DFT results

When monoclinic ordered Sc0.8Ga0.2N in C2/m, monoclinic is calculated with PBEsol, the K0 is 213 GPa. When zincblende GaAs in F-43m, cubic is calculated with PBE, the K0 is 61 GPa. When GaAs (F-43m) is measured, the bulk modulus is 75 GPa (cubic). When monoclinic Na5InGe2 in P2_1/m, monoclinic is calculated with MACE-MPA-0 (machine-learned potential), the K0 is 19 GPa. We ran GFN1-xTB (tight binding) on tetragonal SnPbSi14 in P-42m, tetragonal and found that its K0 is 78 GPa. We ran PBE on Be5Zn in P6/mmm and found that its K0 is 108 GPa. When cubic ZrPtSi in F-43m, cubic (constrained to the TiPtSi lattice) is calculated with optB88-vdW, the K0 is 254 GPa. When trigonal Ga3PAsSb in P3m1, trigonal (constrained to the In3PAsSb lattice) is calculated with PET-MAD-S 1.6 (machine-learned potential), the K0 is 24 GPa. When monoclinic MoMnB8 in P2/m, monoclinic is calculated with SevenNet-l3i5 (machine-learned potential), the K0 is 230 GPa.